Calculated properties

Calculations on interstitial K in rhombohedral Bi2Se3 in R-3m (with the pure elements as reservoirs) with rev-vdW-DF2 with HSE06 band edges (remark: a lower state may be missing; not converged with the cell's size; not checked against measurements) yield a formation energy ΔEf with the Fermi level at the center of the bandgap of -0.94 eV and a preferred defect charge q with the electron chemical potential at mid-gap of 1 e.
With HSE06 hybrid DFT, we obtain for a Si substitutional on Mg (Si_Mg) in cubic ordered Mg0.75Cd0.25Te in P-43m (an ordered alloy, with the pure elements as reservoirs) (remark: not checked against measurements) a formation energy ΔEf with the Fermi level at the center of the bandgap of 3.55 eV, a preferred defect charge q with the electron chemical potential at mid-gap of 1 e, a defect formation energy of the +2 charge state for EF at the valence band edge of 0.88 eV, a defect formation energy of the +1 charge state for EF at the valence band edge of 2.17 eV and a defect formation energy of the 0 charge state for EF at the valence band edge of 3.67 eV.
With rev-vdW-DF2 with HSE06 band edges, we obtain for a Cd substitutional on Zr (Cd_Zr) in ordered Hf0.5Zr0.5O2 in P-1 (an ordered alloy, with the pure elements as reservoirs) (remark: not checked against measurements) a formation energy ΔEf with the Fermi level at the center of the bandgap of 7.94 eV and a preferred defect charge q with the electron chemical potential at mid-gap of -2 e.
With rev-vdW-DF2 with HSE06 band edges, we obtain for a Pd substitutional on Zn (Pd_Zn) in orthorhombic ordered Mg0.5Zn0.5O in Pmc21 (an ordered alloy, with the pure elements as reservoirs) (remark: not checked against measurements) a formation energy ΔEf with the Fermi level at the center of the bandgap of 4.44 eV and a preferred defect charge q with the electron chemical potential at mid-gap of 0.00 e.
Calculations on a K substitutional on Ga (K_Ga) in cubic ordered Ga0.75Al0.25P in P-43m (an ordered alloy, with the pure elements as reservoirs) with rev-vdW-DF2 with HSE06 band edges (remark: not converged with the cell's size; not checked against measurements) yield a formation energy ΔEf with the Fermi level at the center of the bandgap of 3.70 eV and a preferred defect charge q with the electron chemical potential at mid-gap of -1 e.
With r2SCAN with HSE06 band edges, we obtain for a Rh substitutional on Mg (Rh_Mg) in tetragonal MgF2 (with the pure elements as reservoirs) (remark: not checked against measurements) a formation energy ΔEf with the Fermi level at the center of the bandgap of 7.79 eV and a preferred defect charge q with the electron chemical potential at mid-gap of 0.00 e.
Calculations on a Si substitutional on Se (Si_Se) in triclinic ordered GeSe0.75S0.25 in P-1 (an ordered alloy, on the 2i site with 3 Ge neighbours at a mean 2.57 Å, with the pure elements as reservoirs) with r2SCAN+rVV10 with HSE06 band edges (remark: not checked against measurements) yield a formation energy ΔEf with the Fermi level at the center of the bandgap of 2.22 eV and a preferred defect charge q with the electron chemical potential at mid-gap of -2 e.
Calculations on Se on O's site in α-MoO3 in Pnma (on the 4c site with 1 Mo neighbours at a mean 1.67 Å, with the pure elements as reservoirs) with r2SCAN+rVV10 with HSE06 band edges (remark: not checked against measurements) yield a formation energy ΔEf with the Fermi level at the center of the bandgap of 2.50 eV and a preferred defect charge q with the electron chemical potential at mid-gap of 4 e.
Calculations on Re on Si's site in ZrSiO4 in I41/amd (with the pure elements as reservoirs) with HSE06 hybrid DFT (remark: a hybrid suits this metal reservoir poorly; not checked against measurements) yield a formation energy ΔEf with the Fermi level at the center of the bandgap of 7.20 eV, a preferred defect charge q with the electron chemical potential at mid-gap of 1 e, a defect formation energy of the +3 charge state for EF at the valence band edge of -0.08 eV, a defect formation energy of the +2 charge state for EF at the valence band edge of 1.49 eV, a defect formation energy of the +1 charge state for EF at the valence band edge of 3.97 eV and a defect formation energy of the 0 charge state for EF at the valence band edge of 7.69 eV.
Calculations on interstitial Ti in Zn2SnO4 in P4122 (with the pure elements as reservoirs) with rev-vdW-DF2 with HSE06 band edges (remark: a lower state may be missing; an unsure finite-size correction; the guest may have taken a host atom's site; not checked against measurements) yield a formation energy ΔEf with the Fermi level at the center of the bandgap of -4.86 eV and a preferred defect charge q with the electron chemical potential at mid-gap of 4 e.
Calculations on K on Al's site in Al4Sb3As in P-43m (an ordered alloy, with the pure elements as reservoirs) with HSE06 hybrid DFT (remark: not checked against measurements) yield a formation energy ΔEf with the Fermi level at the center of the bandgap of 2.69 eV, a preferred defect charge q with the electron chemical potential at mid-gap of -1 e, a defect formation energy of the 0 charge state for EF at the valence band edge of 2.96 eV, a defect formation energy of the -1 charge state for EF at the valence band edge of 3.40 eV and a defect formation energy of the -2 charge state for EF at the valence band edge of 4.20 eV.
With rev-vdW-DF2 with HSE06 band edges, we obtain for Si on O's site in rutile GeO2 in P42/mnm (with the pure elements as reservoirs) (remark: an unsure finite-size correction; not checked against measurements) a formation energy ΔEf with the Fermi level at the center of the bandgap of 3.45 eV and a preferred defect charge q with the electron chemical potential at mid-gap of 4 e.
Calculations on a W substitutional on La (W_La) in cubic La2O3 in Ia-3 (on the 24d site with 6 O neighbours at a mean 2.45 Å, with the pure elements as reservoirs) with rev-vdW-DF2 with HSE06 band edges (remark: not checked against measurements) yield a formation energy ΔEf with the Fermi level at the center of the bandgap of 3.56 eV and a preferred defect charge q with the electron chemical potential at mid-gap of 3 e.
With rev-vdW-DF2 with HSE06 band edges, we obtain for an Er substitutional on Mo (Er_Mo) in alpha-MoTe2 (with the pure elements as reservoirs) (remark: the guest's 4f shell is frozen; not checked against measurements) a formation energy ΔEf with the Fermi level at the center of the bandgap of -0.65 eV and a preferred defect charge q with the electron chemical potential at mid-gap of -1 e.
With rev-vdW-DF2 with HSE06 band edges, we obtain for a Nb substitutional on Al (Nb_Al) in α-AlF3 (with the pure elements as reservoirs) (remark: not checked against measurements) a formation energy ΔEf with the Fermi level at the center of the bandgap of 3.66 eV and a preferred defect charge q with the electron chemical potential at mid-gap of 1 e.
Calculations on a Ti interstitial defect (Ti_i) in cubic ordered In0.25Al0.75P in P-43m (an ordered alloy, with the pure elements as reservoirs) with rev-vdW-DF2 with HSE06 band edges (remark: a lower state may be missing; not checked against measurements) yield a formation energy ΔEf with the Fermi level at the center of the bandgap of 1.67 eV and a preferred defect charge q with the electron chemical potential at mid-gap of 1 e.
With r2SCAN with HSE06 band edges, we obtain for interstitial Pt in zinc-blende AlP in F-43m (with the pure elements as reservoirs) (remark: a lower state may be missing; not checked against measurements) a formation energy ΔEf with the Fermi level at the center of the bandgap of 1.37 eV and a preferred defect charge q with the electron chemical potential at mid-gap of 0.00 e.
With r2SCAN with HSE06 band edges, we obtain for B on In's site in InAl3As4 in P-43m (an ordered alloy, with the pure elements as reservoirs) (remark: not checked against measurements) a formation energy ΔEf with the Fermi level at the center of the bandgap of 1.77 eV and a preferred defect charge q with the electron chemical potential at mid-gap of 0.00 e.
Calculations on a Na substitutional on Sb (Na_Sb) in stibnite Sb2S3 (on the 4c site with 6 S neighbours at a mean 2.84 Å, with the pure elements as reservoirs) with r2SCAN+rVV10 with HSE06 band edges (remark: a lower state may be missing; not checked against measurements) yield a formation energy ΔEf with the Fermi level at the center of the bandgap of -1.58 eV and a preferred defect charge q with the electron chemical potential at mid-gap of -2 e.
With r2SCAN with HSE06 band edges, we obtain for Re on In's site in InAl7N8 in Cm (an ordered alloy, with the pure elements as reservoirs) (remark: not checked against measurements) a formation energy ΔEf with the Fermi level at the center of the bandgap of 2.21 eV and a preferred defect charge q with the electron chemical potential at mid-gap of 2 e.
With r2SCAN with HSE06 band edges, we obtain for a Cd substitutional on Ti (Cd_Ti) in cubic SrTiO3 in Pm-3m (with the pure elements as reservoirs) (remark: not checked against measurements) a formation energy ΔEf with the Fermi level at the center of the bandgap of 8.81 eV and a preferred defect charge q with the electron chemical potential at mid-gap of -2 e.
Calculations on interstitial Ag in zinc-blende GaSb in F-43m (with the pure elements as reservoirs) with HSE06 hybrid DFT (remark: an unsure finite-size correction; a lower state may be missing; not checked against measurements) yield a formation energy ΔEf with the Fermi level at the center of the bandgap of 1.43 eV, a preferred defect charge q with the electron chemical potential at mid-gap of 1 e and a defect formation energy of the +1 charge state for EF at the valence band edge of 0.99 eV.
Calculations on a Li substitutional on Al (Li_Al) in monoclinic YAl3N4 in Cm (an ordered alloy, on the 2a site with 4 N neighbours at a mean 1.95 Å, with the pure elements as reservoirs) with rev-vdW-DF2 with HSE06 band edges (remark: not checked against measurements) yield a formation energy ΔEf with the Fermi level at the center of the bandgap of 3.43 eV and a preferred defect charge q with the electron chemical potential at mid-gap of -2 e.
Calculations on a vanadium substitutional on Ce in ceria (CeO2) in Fm-3m (with the pure elements as reservoirs) with r2SCAN with HSE06 band edges (remark: not checked against measurements) yield a formation energy ΔEf with the Fermi level at the center of the bandgap of 4.07 eV and a preferred defect charge q with the electron chemical potential at mid-gap of 1 e.